- (110) C₃HfSi₂ surface (space group #36), 14.9 Å film: DFT-PBEsol electron affinity 3.4 eV